Simulation summary

According to DFT (r2SCAN), rhombohedral ordered Zr$_{0.75}$Ti$_{0.25}$C in #166 has a magnetization M of 0.00 μ_B/atom.
At the r²SCAN+rVV10 level, Ca4NTl in Cmcm shows a maximum magnetic moment on an individual atom of 0.08 μ_B, a saturation magnetic polarisation J$_s$ of 0.02 T, an absolute spin polarisation at the Fermi level of 42 % and an energy of the lowest non-ferromagnetic order relative to the ferromagnetic state of 57 meV per magnetic atom.